First-principles data

Zn substituting for one Ni atom 1.7 Å beneath the (100) surface of ferromagnetic Ni | rev-vdW-DF2 (remark: this method missed its lab check on pure metals) | formation energy of substitutional Zn on the Ni site, referenced to solid Zn and ferromagnetic solid Ni -0.37 eV | ΔE_seg (this site minus the equivalent site at 5.2 Å depth) 0.08 eV
Ga3AlP4 [P-43m], interstitial N, an ordered alloy | r²SCAN with HSE06 band edges (remark: a lower state may be missing; a charge may not be stable) | charge-state transition level (2+/+) referenced to the VBM 0.04 eV | charge-state transition level (2+/+) under the CBM 2.25 eV
reaction 2 MoOCl4(g) + 2 SiH4(g) → MoSi2(s) + MoO2Cl2(g) + 3 Cl2(g) + 4 H2(g) | ωB97M(2) with measured sublimation enthalpies and rev-vdW-DF2's formation energy of the solid (remark: the same calculation in ωB97M-V missed its lab check) | enthalpy change of the reaction at 298 K 3.60 eV
Si(100)-(2×1), with one F on each dimer atom, C atom (bonded to 2 H, C and Al; one of 3 alike) of intact adsorbed AlEt3, coverage 0.85 per nm² | HSE06 ΔSCF on r²SCAN+rVV10 geometries (remark: not checked against measurements; at best metastable, as a reacted form is lower) | C 1s binding energy shift relative to C bonded to 2 H, C and Al in gas-phase triethylaluminum -1.10 eV
amorphous In-Zn oxide (In:Zn = 1:1), Zn atom (bonded to 5 O; 2.32 Å from the defect) at interstitial H (charge -1; as a hydroxyl; nearest metals In at 2.2 Å, Zn at 2.3 Å, Zn at 2.3 Å, Zn at 2.5 Å and Zn at 2.8 Å) | HSE06 on r²SCAN geometries (remark: such values missed their lab check; a learned potential made the glass; it may ionize in a larger cell; metals trap two of the electrons, and in HSE06 such forms are almost never as stable as charge +1) | electric quadrupole interaction constant C_Q(⁶⁷Zn) 16.9 MHz
hafnon (HfSiO4), Al-on-Si substitution neighboring an interstitial H atom, charge +1, spin 1/2, about C1 symmetry, nucleus: Hf with 8 O at 2.05 to 2.31 Å, 2.2 Å from the atom with the most spin | r²SCAN on HSE06 geometries (remark: the isotropic part lacks core polarization) | isotropic component of the ¹⁷⁷Hf hyperfine tensor -12.9 MHz | axial part (A∥ − A_iso)/2 of the ¹⁷⁷Hf hyperfine tensor -0.64 MHz
HfZrO4 [Pc], Sb-on-Hf substitution, polar orthorhombic phase, Hf and Zr in alternate (001) planes, charge 0, spin 1/2, about C1 symmetry, nucleus: O with 1 Sb at 2.04 Å, 1 Hf at 2.13 Å and 1 Zr at 2.17 Å, 2.04 Å from the atom with the most spin | HSE06 (remark: this charge is never the stable one) | smallest-magnitude principal value of the ¹⁷O hyperfine tensor -65.4 MHz | ¹⁷O A-tensor eigenvalue of intermediate magnitude -65.7 MHz | ¹⁷O HFC principal value Aii (greatest in magnitude) -130 MHz | core-polarisation term of the isotropic ¹⁷O HFCC 17.1 MHz
amorphous 3:2:1 indium-gallium-zinc oxide, O atom (neighbours Ga at 1.80 Å (which has 4 O), Ga at 1.89 Å (3 O), Zn at 1.94 Å (4 O); 3.0 Å from the defect) at an O vacancy (charge 0; the missing O was bonded to 1 In, 1 Ga and 1 Zn; nearest metals Zn at 1.5 Å, Ga at 1.7 Å, In at 2.5 Å, In at 3.1 Å and Ga at 3.4 Å) | r²SCAN with half a core hole (remark: such values missed their lab check; a learned potential made the glass) | shift in the O K-edge absorption threshold with respect to the same atom without the defect -0.52 eV | O K-edge XAS centroid shift vs. the same atom in the defect-free structure -0.02 eV